First-principles data

formula & system & theory & remark & intrinsic activation energy of the surface step, from the adsorbed reactant [eV] \\
\hline
reaction Ru(hfac)2(CO)2* → Ru(CF3C(O)CC(CF3)O)(hfac)(CO)2* + H* on Ru(0001) precovered with 13.2 Al per nm² & 1.59 nm² cell, hfac: hexafluoroacetylacetonate & optB88-vdW//rev-vdW-DF2 & the same calculation in rev-vdW-DF2 missed its lab check on clean surfaces' barriers; the surface itself rearranges; an adsorbed state may be short-lived; the barrier may be too high, as the path starts above the reactants' lowest state; the layer rearranges into a higher form than its reference, and a lower one may exist; the search may have missed a lower arrangement of the layer & 1.67 \\